DFT results

When the (110) surface of O4 Sc4 Se4 Ti1 (space group #12) (10.1 Å thick film) is calculated with HSEsol, the E_vac − E_CBM is 4.78 eV.
We ran r2SCAN meta-GGA on the (101) surface of cassiterite (tin dioxide) (8.0 Å thick film) and found that its E_vac − E_CBM is 6.25 eV. When SnO2 (P42/mnm) is measured, the electron affinity is 4.8 eV.